Calculated properties

Q: What does PBEsol give for TiScBr6 (R-3) (on the lattice of TiGaBr6)?
A: The net spin moment is 0.12 μB per atom.

Task: estimate the PBEsol result for antiperovskite Co₄N (biaxial ε∥ = +2.25%, (001) plane).
Answer: net spin moment 1.26 μB per atom

Q: What does PBEsol give for Ce₂PdRh₅B₂ (I4/mmm, tetragonal)?
A: The net spin moment is 0.10 μB per atom.

Q: What does HSE12 give for Co₂NiIn₂ (R3m, rhombohedral)?
A: The net spin moment is 0.90 μB per atom.

Task: estimate the HSE06 result for UPtSn (P-62m) (+1.5% uniaxial strain along [1-100], other dimensions held).
Answer: net spin moment 1.04 μB per atom

Q: What does WC give for Co₃Ni (P6̄m2, hexagonal)?
A: The net spin moment is 1.35 μB per atom.

Q: What does HSE06 give for Cu₄NiSi₂S₇ (C2, monoclinic) (at 6 GPa)?
A: The net spin moment is 0.14 μB per atom.

Task: estimate the PBEsol+SOC result for VFePd₄ (Cmmm, orthorhombic) (remark: doubtful).
Answer: net spin moment 0.00 μB per atom

Q: What does HSE06+D3(BJ) give for MnFeSe₂ (P4̄m2, tetragonal) (uniaxial [001] strain of -1.5%)?
A: The net spin moment is 1.75 μB per atom.

Q: What does PBEsol+SOC give for MnGa₂PO₈ (Cmmm, orthorhombic)?
A: The net spin moment is 0.18 μB per atom.

Q: What does PBEsol give for Co₃PdPt₂ (Amm2, orthorhombic) (opposite spins on successive (010) layers)?
A: The net spin moment is 0.00 μB per atom.

Q: What does HSE06 give for TiAg (Pm3̄m, cubic) (remark: doubtful)?
A: The net spin moment is 0.72 μB per atom.

Task: estimate the HLE17 result for Fe₆Sc₂N (P4/mmm, tetragonal) (in the Fe₆Ga₂N lattice).
Answer: net spin moment 1.30 μB per atom

Task: estimate the r2SCAN+rVV10 result for KMnCl3 (Pm-3m) (-1% biaxial strain in the (111) plane).
Answer: net spin moment 0.00 μB per atom

Q: What does LDA give for MoRuCoAl₉ (R3, rhombohedral)?
A: The net spin moment is 0.09 μB per atom.

Task: estimate the PBEsol result for VCrMoMn (P4₂/mmc, tetragonal).
Answer: net spin moment 0.02 μB per atom

Q: What does rev-vdW-DF2 give for Mn2Ga2S5 (P-3m1) (spins ferromagnetic)?
A: The net spin moment is 1.01 μB per atom.

Q: What does HSE06 give for Mn₂SnAl (P4/mmm, tetragonal)?
A: The net spin moment is 1.72 μB per atom.

Q: What does HSE06 give for tetragonal ZnV₂O₄ (biaxial ε∥ = +3%, (001) plane)?
A: The net spin moment is 0.00 μB per atom.

Task: estimate the v2-sregTM result for MnMo₇ (P4/mmm, tetragonal) (biaxial ε∥ = -0.8%, (100) plane).
Answer: net spin moment 0.22 μB per atom

Task: estimate the BLYP result for CrTi2NbN4 (Cm) (spins parallel).
Answer: net spin moment 0.23 μB per atom

Q: What does r2SCAN give for LiCu₂F₄ (Fd3̄m, cubic)?
A: The net spin moment is 0.14 μB per atom.

Q: What does LDA give for Mn₂InN (P6₃/mmc, hexagonal) (remark: not the ground state)?
A: The net spin moment is 0.58 μB per atom.

Task: estimate the r2SCAN result for CoAg₅ (Cmmm, orthorhombic) (remark: not the ground state).
Answer: net spin moment 0.32 μB per atom

Task: estimate the r2SCAN+D3(BJ) result for BaSrTiRuO₆ (F4̄3m, cubic).
Answer: net spin moment 0.20 μB per atom

Q: What does TM give for Fe₆Ga₂N (P4/mmm, tetragonal) (+2.4% biaxial (001) strain at constant perpendicular cell length)?
A: The net spin moment is 1.32 μB per atom.

Task: estimate the N12 result for Mo₂AuSe₄ (Fd3̄m, cubic) (in the Cr₂AuSe₄ lattice).
Answer: net spin moment 0.21 μB per atom

Q: What does TASK give for C10H24N2NiO6 (C2) (at 2 GPa)?
A: The net spin moment is 0.05 μB per atom.

Task: estimate the HSE06 result for TiWAl₁₀ (P312, trigonal) (biaxial ε∥ = +1%, (0001) plane) (remark: doubtful).
Answer: net spin moment 0.10 μB per atom

Task: estimate the HSE06 result for NiSbO₄ (I4₁md, tetragonal) (in the NiPO₄ lattice).
Answer: net spin moment 0.17 μB per atom

Task: estimate the r2SCAN result for MnO₂ (Pnnm, orthorhombic).
Answer: net spin moment 0.00 μB per atom

Task: estimate the PBEsol result for CeAuOS (Cmme, orthorhombic).
Answer: net spin moment 0.22 μB per atom